Simulation summary

DFT-LDA run on bilayer SnS2 in antiparallel alignment as it slides from the AbC AcB to the AbC BaC configuration, layers pressed together at 4 GPa, registry given from bottom to top, anions as capital letters (remark: the same calculation in r2SCAN+rVV10 missed its lab check) finished: FK-model width of a shear domain boundary = 1.90 nm